Calculated properties

orthorhombic indium oxychloride (Pmmn)
functional: r²SCAN
formation energy: -1.66 eV per atom

LiSi11BO24 (C2)
functional: r²SCAN
formation energy: -2.95 eV per atom